DFT results

crystal; space group; system; theory; remark; result
Li7Ge2; Cmmm; r2SCAN structure, axes c < a < b; LAK; -; "ballistic conductance per area (across the (001) plane) 0.221 ×10¹⁵ S/m²; ballistic conductance per area (across the (100) plane) 0.130 ×10¹⁵ S/m²; ballistic conductance per area (across the (010) plane) 0.0650 ×10¹⁵ S/m²; ballistic conductance per area (across the (110) plane) 0.113 ×10¹⁵ S/m²; ballistic conductance per area (across the (101) plane) 0.210 ×10¹⁵ S/m²; ballistic conductance per area (across the (011) plane) 0.214 ×10¹⁵ S/m²"
CaPdSn2; Cmcm; r2SCAN structure, axes a < c < b; LAK; -; "ballistic conductance per area (across the (001) plane) 0.419 ×10¹⁵ S/m²; ballistic conductance per area (across the (100) plane) 0.350 ×10¹⁵ S/m²; ballistic conductance per area (across the (010) plane) 0.365 ×10¹⁵ S/m²; ballistic conductance per area (across the (110) plane) 0.367 ×10¹⁵ S/m²; ballistic conductance per area (across the (101) plane) 0.403 ×10¹⁵ S/m²; ballistic conductance per area (across the (011) plane) 0.443 ×10¹⁵ S/m²"
Au2TiAl; Fm-3m; r2SCAN structure; r2SCAN + spin-orbit coupling; the lattice has imaginary phonons at 295 K in one or more functionals; "ballistic conductance per area (across the (001) plane) 0.528 ×10¹⁵ S/m²; ballistic conductance per area (across the (110) plane) 0.545 ×10¹⁵ S/m²; ballistic conductance per area (across the (111) plane) 0.582 ×10¹⁵ S/m²"
Ba1 Sn5; P6/mmm; r2SCAN lattice parameters and atomic positions; HSE06 hybrid DFT; -; "ballistic conductance per area (across the (0001) plane) 0.283 ×10¹⁵ S/m²; ballistic conductance per area (across the (10-10) plane) 0.672 ×10¹⁵ S/m²; ballistic conductance per area (across the (11-20) plane) 0.683 ×10¹⁵ S/m²; ballistic conductance per area (across the (10-11) plane) 0.598 ×10¹⁵ S/m²"